Within B3LYP-D4/C-PCM, the aqueous oxidation of the Ge-Si bond of GeHF2-SiH3 (a cluster model of SiGe) by H2O2 (3 further explicit waters, etchant at 1 mol/L, multistep oxidation) (remark: this method missed its lab check; ωB97M-V's barriers for Ge and SiGe are far above those from measured etch rates) is found to have a Gibbs energy change at 25 °C on going from the structure at the foot of the ωB97M-V barrier to the one at its top of 56.2 kJ mol⁻¹.

the gas-phase dissociation IrF2Cl2⁺ → IrF2Cl⁺ + Cl was studied in ωB97M-V//ωB97X-D3(BJ) (remark: not checked against measurements; a ground state's spin is unsure), where its dissociation energy D_0 equals 2.21 eV.

The etch step (*O)3Si(CH3) + HF(g) → (*O)2SiF(CH3) + *OH (HF breaking the Si-O back bond) on a-SiO2 (4.1 Si-CH3/nm²) (four-coordinate Si site, Si-O = 1.61/1.64/1.66 Å and Si-C = 1.84 Å in the initial state, 1.66 Å bond dissociates, 1.45 nm² periodic cell) was studied in HSE06-D3(BJ)//r²SCAN+rVV10 with a ωB97M-V cluster correction (remark: not checked against measurements; one patch of a glass that a learned potential made; one site of one small amorphous model), where its energy change on adsorption of the intact reactant (negative if bound) equals -0.39 eV.

Within rev-vdW-DF2//r²SCAN+rVV10, the reaction Si2H6(g) → Si2H5* + H* (dissociative adsorption) at the two atoms of one dimer (bare Ge and bare Ge) on clean Si(001)-(2×1) with its surface layer replaced by Ge (periodic surface cell, 2.36 nm²) (remark: r2SCAN+rVV10 missed its lab check on barriers) is found to have an activation barrier from the adsorbed state of 0.61 eV, a ΔETS with reactants at infinite separation as reference of 0.09 eV, an energy barrier of the reverse step of 1.60 eV and an effective energy barrier (largest climb from any state to any later state on the path) of 0.61 eV.

the MoI4* + Si* -> MoI3* + SiI* step on the Si-terminated Mo3Si(110) slab was studied in harmonic transition-state theory on RPBE//rev-vdW-DF2 (remark: only an estimate, as no saddle converged), where its lg(kf/s⁻¹) at 200 °C, site-normalised, unit coverages equals 7.9, its lg(kf/s⁻¹) at 300 °C, site-normalised, unit coverages equals 8.7, its lg(kf/s⁻¹) at 400 °C, site-normalised, unit coverages equals 9.3 and its log₁₀(k_−1/s⁻¹), reverse step, per site with θ = 1 for each reacting adsorbate, T = 300 °C equals 2.7.

Within transition-state theory on optB88-vdW//r²SCAN+rVV10, bis(cyclopentadienyl)dimethylhafnium adsorbed on amorphous Al2O3 with 7.2×10¹⁴ OH/cm² (simulation cell cross-section 1.11 nm²) (remark: not checked against measurements; includes a surface proton's move; one patch of a glass that a learned potential made; the slab has a lower form) is found to have an Ea(molecular desorption, 250 °C) in the Arrhenius rate law of 0.96 eV, a common logarithm of k_des in s⁻¹ for the molecularly adsorbed species leaving intact at 150 °C of 8.3, a common logarithm of k_des in s⁻¹ for the molecularly adsorbed species leaving intact at 250 °C of 10.5, a common logarithm of k_des in s⁻¹ for the molecularly adsorbed species leaving intact at 350 °C of 12.0 and a common logarithm of k_des in s⁻¹ for the molecularly adsorbed species leaving intact at 450 °C of 13.0.

Within scalar-relativistic CCSD(T), a neutral Ca atom interacting with a neutral Ba atom in vacuum (lowest potential curve found, separated-atom asymptote set to zero) (remark: not checked against measurements; the basis may hold a barely bound electron too tightly) is found to have an E_int at R = 0.6 Å of 1062.6 eV.

Within r²SCAN+rVV10, a free-standing (100) film of 6 cation layers cut from rutile (P42/mnm) TiO2 (2×2 cell, with 3 H2O taken up on each face per 54 Å² cell) (remark: this method missed its lab check) is found to have a surface energy (mean of both faces, relative to the crystal and free H2O at 0 K) of 0.05 J/m² and an average adsorption energy E_ads per H2O molecule, referenced to the clean slab (negative if favourable) of -1.257 eV.

polar orthorhombic (Pca21) ZrO2 with S on 3.12% of the anion sites (Zr32O62S2 cell at its equilibrium lattice parameters) was studied in r²SCAN+rVV10 (remark: not checked against measurements), where its Hill-averaged bulk modulus equals 202 GPa and its VRH shear modulus equals 100 GPa.

Within rev-vdW-DF2, an adlayer of Cp on Sc/Si-terminated ScSi(010) (axes c < a < b) (cell cross-section 1.6 nm^2) (remark: a forced packing, past saturation) is found to have a work function Φ at 5.6 nm⁻² of 4.64 eV and a Bader net charge per adsorbed species (mean) at 5.6/nm² of -0.61 e.

Within DFT-r2SCAN, Cl trapped at a vacancy of Al in RuAl (Pm-3m) (Cl next to 8 Ru and 6 Al, including the vacancy's formation, Cl taken from HCl with release of H2, removed Al referred to the pure element) (remark: not checked against measurements) is found to have a solution energy E_sol excluding zero-point energy of 5.30 eV and a heat of solution with zero-point correction of 5.29 eV.

the gas-phase dissociation CF3CH=CF2⁻ → CF2CHCF2⁻ + F (parent molecule: 1,1,3,3,3-pentafluoropropene) was studied in ωB97M-V//ωB97X-D3(BJ) (remark: not checked against measurements), where its dissociation energy D_0 equals 4.09 eV.